With r2SCAN meta-GGA, we obtain for Mg2Ni2Ge (space group Immm) an interband ε2 at 0.5 eV of 51, an interband ε2 at 0.75 eV of 45, an interband ε2 at 1 eV of 26, an interband ε2 at 1.25 eV of 16, an interband ε2 at 1.5 eV of 13 and an interband ε2 at 2 eV of 11.
Calculations on La3Mg2Pd3In (space group Amm2) with r2SCAN meta-GGA yield a Mg–Pd nearest-neighbor distance of 2.74 Å, a Pd–In nearest-neighbor distance of 2.82 Å and a La–Pd nearest-neighbor distance of 3.11 Å.
With r2SCAN meta-GGA, we obtain for LaNi2Al10 (space group Cmcm) an optical reflectivity R at 450 nm of 63 %, an optical reflectivity R at 550 nm of 66 %, an optical reflectivity R at 633 nm of 67 % and an optical reflectivity R at 650 nm of 67 %.
With r2SCAN meta-GGA, we obtain for LaMgFeAl2 (space group P4/mmm) an occupation n_5d per La atom of 2.6, a centroid of the occupied La 5d PDOS (EF = 0) of -1.99 eV, an occupation n_4f per La atom of 0.1, a centroid of the occupied La 4f PDOS (EF = 0) of -1.39 eV, an occupation n_3d per Fe atom of 7.1 and a centroid of the occupied Fe 3d PDOS (EF = 0) of -2.25 eV.
With HSE06 hybrid DFT, we obtain for NaPuW2O8 (space group I-4) a calculated direct band gap of 3.13 eV.
With r2SCAN+U+rVV10, we obtain for MoP5O15 (space group P2_1/m) a net magnetization of 0.039 T.
With r2SCAN+U, we obtain for MnAsO4·H2O (space group C2/c) a site-averaged Mn spin moment (incl. induced contributions) of 4 Bohr magnetons.
Calculations on MgScCrS4 (space group Imma) with r2SCAN meta-GGA yield a me* of 1.00 m₀.